Task: estimate the PBE result for ZrHfSrBaO<sub>6</sub> in No. 47.
Answer: average volume per atom 15 A^3/atom

Task: estimate the MACE-MPA-0 (machine-learned potential) result for Bi<sub>2</sub>Pt<sub>3</sub>Se<sub>2</sub> in No. 199.
Answer: average volume per atom 23 A^3/atom

Q: What does PBEsol give for ZnCdS<sub>2</sub> in No. 156?
A: The single-crystal elastic constant C33 is 127.5 GPa, the single-crystal elastic constant C44 is 19.06 GPa, the polycrystalline Poisson's ratio ν (Hill average) is 0.347, the polycrystalline P-wave velocity is 4.630 km s⁻¹, the polycrystalline transverse sound velocity is 2.242 km s⁻¹ and the Debye temperature from elastic constants is 267.8 K.

Q: What does PBE0 give for Mn<sub>3</sub>CdSe<sub>4</sub> in No. 156 (biaxially strained by +2.4% in the (0001) plane, cell otherwise fixed)?
A: The total magnetic moment per atom is 1.9 μB per atom.

Task: estimate the TPSS result for LiNaS<sub>2</sub> in No. 187.
Answer: hole conductivity effective mass (directional harmonic mean) 1.480 m0

Task: estimate the PBE result for tetragonal PbTiO3 in P4mm (+1.6% uniaxial strain along [001]).
Answer: unit-cell edge length a 3.831 Å, unit-cell edge length c 4.837 Å, crystal density 7.090 g/cc, ⟨d<sub>NN</sub>⟩ 1.992 Å, shortest Ti nearest-neighbour distance 1.746 Å and longest Ti–X distance (X = first-shell neighbor) 1.746 Å
In experiments on unstrained PbTiO3 (macedonite, tetragonal perovskite, P4mm), the density is 7.82 g/cm³. In experiments on unstrained PbTiO3 (tetragonal perovskite, P4mm), a = 3.899, c = 4.153 Å (298 K).

Task: estimate the PBE result for PdPt5 in P-6m2.
Answer: heat of formation 0.0 eV per atom

Q: What does LDA give for Cu<sub>2</sub>Ni<sub>2</sub>N in No. 123?
A: The maximum site-projected spin moment is 0.079 μ_B.

Q: What does r2SCAN give for InNiLa<sub>2</sub>Sb<sub>4</sub> in No. 115?
A: The average volume per atom is 26 A^3/atom.

Q: What does PBE give for Hf10VSb5 in I422?
A: The maximum site-projected spin moment is 0.000 μ_B.

Q: What does r2SCAN+D3(BJ) give for Mo3ReS6Se2 in P3m1 (+1.5% shear strain between [1-100] and [11-20])?
A: The calculated band-gap energy is 0.0 eV.

Q: What does PBE give for ilmenite-type magnesium metagermanate in No. 148 (in the MgCoO<sub>3</sub> lattice)?
A: The G<sub>H</sub> is 104.7 GPa, the isotropic Young's modulus in the Voigt–Reuss–Hill (VRH) scheme is 267.7 GPa, the single-crystal elastic constant C11 is 382.7 GPa, the single-crystal elastic constant C12 is 157.6 GPa and the single-crystal elastic constant C13 is 107.4 GPa.